DFT results

## CoNi5 (P2/m)
HSE06 hybrid DFT results
mean atomic volume: 11.2 Å³/atom

## In2SeBr6 (I4/m)
r2SCAN meta-GGA results
remark: doubtful
hole conductivity effective mass (directional harmonic mean): 1.211 m0

## SnTeS4 (#10)
BEEF-vdW results
mean atomic volume: 26.5 Å³/atom

## TiNbAl (P63/mmc)
WC results
formation energy from the elements: -0.33 eV per atom

## PdAu2Sn4 (#166)
HSE06 hybrid DFT results
bulk modulus: 83 GPa

## LiCu2Rh3S6 (#148)
PET-OMat-S (machine-learned potential) results
maximum zone-centre vibrational frequency of the computational cell: 367.1 cm^-1

## K2SnGeBr6 (R3)
HSE06 hybrid DFT results
theoretical lowest direct band-gap energy E_dir: 1.555 eV

## Y2Se2Te (#164)
r2SCAN meta-GGA results
conduction-band effective mass: 0.44 m0

## WMoVCrC2 (#99)
HSE06 hybrid DFT results
mean atomic volume: 10.8 Å³/atom

## Ag2BiGaS4 (#82), using the Ag2BiGaSe4 cell parameters
r2SCAN meta-GGA results
remark: without LO-TO splitting
highest phonon wavenumber at q = 0 (without LO–TO splitting): 287 cm^-1

## Ga3Al2P3As2 (#160)
r2SCAN+rVV10 results
hole conductivity effective mass (directional harmonic mean): 0.246 m0

## hcp Al, +0.8% [0001] uniaxial strain
DFT (PBEsol) results
remark: without LO-TO splitting
highest phonon wavenumber at q = 0 (without LO–TO splitting): 311 cm^-1

## In5AlAs2Sb4 (#156), +1% (0001) biaxial strain
r2SCAN meta-GGA results
remark: without LO-TO splitting
highest phonon wavenumber at q = 0 (without LO–TO splitting): 342 cm^-1

## Ba4As (#221)
r2SCAN meta-GGA results
mean atomic volume: 56.6 Å³/atom

## TaV3O10 (#1)
r2SCAN meta-GGA results
remark: doubtful
conduction-band effective mass: 3.05 m0

## MoCl6 (#162), pressurized to 1.5 GPa
r2SCAN+D3(BJ) results
remark: without LO-TO splitting
highest phonon wavenumber at q = 0 (without LO–TO splitting): 397 cm^-1

## LaGa4 (#139)
DFT (PBEsol) results
electronic density of states near the Fermi level (within about 0.2 eV): 0.373 states/eV per atom
direction-averaged Drude plasma frequency: 4.986 eV
Drude ħω_p (ab-plane component): 5.631 eV
unscreened plasma frequency along c: 3.342 eV
direction-averaged ρλ: 16.23 10⁻¹⁶ Ω m²
ρλ figure of merit for basal-plane transport: 13.29 10⁻¹⁶ Ω m²

## Sr2Nb2S7 (#36)
DFT (PBEsol) results
remark: without LO-TO splitting
highest phonon wavenumber at q = 0 (without LO–TO splitting): 444 cm^-1

## W2Mo2Al3Pt (#35)
r2SCAN meta-GGA results
mean atomic volume: 15.2 Å³/atom

## Rh3Al (#221)
r2SCAN meta-GGA results
ρ(300 K): 19.2 μΩ-cm

## Si4Ge3Sn (Pm)
HISS+SOC results
mean atomic volume: 22.4 Å³/atom

## TiRh3 (#166)
HSE12s results
electronic density of states near the Fermi level (within about 0.4 eV): 0.586 states/eV per atom

## CaMgGe3 (Pmn21)
PET-OMAD-S (machine-learned potential) results
mean atomic volume: 24.2 Å³/atom

## chalcopyrite ZnSnP2 (I-42d), at 1 GPa
HSE06 hybrid DFT results
theoretical lowest direct band-gap energy E_dir: 1.792 eV
experiment: ZnSnP2 (I-42d) at ambient pressure: band gap = 1.66 eV